Crystal, System, Theory, Remark, Isotropic ⁶⁹Ga hyperfine coupling a [MHz], Axial ⁶⁹Ga hyperfine coupling b (A∥ = a + 2b) [MHz]
monoclinic gallium sesquioxide, "Li_i-Be_Ga associate, charge +1, spin 1/2, on the Ga site with 4 O at a mean 1.84 Å, about Cs symmetry, nucleus: Ga with 5 O at 1.82 to 1.99 Å and 1 Li at 2.36 Å, 2.35 Å from the atom with the most spin", DD-PBE0 on HSE06 geometries, the isotropic part lacks core polarization, -90.0, 2.36
gallium mononitride, "V_Ga-Mn_Ga associate, charge -2, spin 3/2, about Cs symmetry, nucleus: Ga with 4 N at 1.94 to 1.96 Å, 3.21 Å from the atom with the most spin, mean of 2 alike", PBEsol on HSE06 geometries, may be spin-contaminated; the isotropic part lacks core polarization, 8.13, 0.59